CsAgS3 [C2/c] by LDA => effective mass of electrons 0.32 mₑ
CsScGeBr6 [P312] by PBEsol (remark: doubtful) => effective mass of electrons 8.46 mₑ
K2CdSnS4 [I-4] by vdW-DF2 => effective mass of electrons 0.32 mₑ
ZnVO3 [P-1] by r2SCAN+rVV10 (remark: doubtful) => effective mass of electrons 4.42 mₑ
Hf2SSe3 [P21/m], sheet, 2 layers by LDA (remark: doubtful) => effective mass of electrons 0.38 mₑ
CsRhSe2 [R3m] by LDA => effective mass of electrons 0.36 mₑ
CsMgTlCl6 [P312] by LDA => effective mass of electrons 0.98 mₑ
SrCaAg2O4 [P-1] by PBEsol => effective mass of electrons 0.31 mₑ
Ba4Zn3CdO4S4 [Cm] by BLYP => effective mass of electrons 0.27 mₑ
K2NaLiAg4I8 [P222] by HLE16 => effective mass of electrons 0.70 mₑ
LiCuAlGaSe4 [I-4] by SCAN+rVV10 => effective mass of electrons 0.19 mₑ
CoVO4 [C2/m] by r2SCAN+rVV10 (remark: doubtful) => effective mass of electrons 1.44 mₑ
SiS2 [P4_2/nmc] by rev-vdW-DF2 => effective mass of electrons 0.38 mₑ
PbHf3O7 [P21/m] by r2SCAN => effective mass of electrons 0.88 mₑ
AgAlS2O8 [C2/m] by HLE17 => effective mass of electrons 0.68 mₑ
SnSi3As4S4 [P1] by rev-vdW-DF2 => effective mass of electrons 0.43 mₑ
Al3In2As2Sb3 [Cm] by vdW-DF2 => effective mass of electrons 0.04 mₑ
Cd2HgSeTe2 [Cmc21] by r2SCAN => effective mass of electrons 0.06 mₑ
Mg2Zn4S5Se [P1] by r2SCAN => effective mass of electrons 0.22 mₑ
Na2LiCoH6 [P-3m1] by r2SCAN => effective mass of electrons 0.72 mₑ
LaYbH2O4 [Pm] by mBEEF => effective mass of electrons 0.63 mₑ
In4Ga2Te3Se3 [Cm] by r2SCAN+D3(BJ) => effective mass of electrons 0.12 mₑ
YZnPS [R-3m], ultrathin sheet, 2 layers by rev-vdW-DF2 (remark: doubtful: the cell isn't fully relaxed) => effective mass of electrons 0.12 mₑ
Rb3TlTa2S2Br10 [Pmm2] by r2SCAN => effective mass of electrons 1.28 mₑ